First-principles data

When interstitial H near SiO2 on Si-strained Si0.75Ge0.25(110) (distance to interface 1 = 4.3 Å, in a-SiO2, CN(Si) = 1 at q = +1, CN(Si) = 1 at q = -1) is calculated with r2SCAN meta-GGA (remark: one site in one model; one charge is only metastable; its rebonding leaves an atom further out short of a bond; the same calculation in HSE06 missed its lab check), the transition level above valence band of Si0.75Ge0.25 (+1/0) is 1.39 eV and the transition level above valence band of Si0.75Ge0.25 (0/-1) is -0.97 eV.
We ran PBEsol ΔSCF on HSE06 geometries on an O atom (bonded to 2 Si at 1.61 to 1.65 Å with an angle of 145°; 4.0 Å from the defect's centre; 0.4 Å into the amorphous SiO2 from the interface) at interstitial O (charge 0; 2.0 Å into the Si from the interface) in a stack of SiO2/Si(110) stack (remark: atoms' shifts narrowly missed their lab check; one small model of the interface) and found that its core-level O 1s binding-energy shift (relative to the same atom without the defect) is 0.08 eV, its initial-state part of the O 1s shift (relative to the same atom without the defect) is 0.05 eV and its final-state (screening) part of the O 1s shift (relative to the same atom without the defect) is 0.03 eV.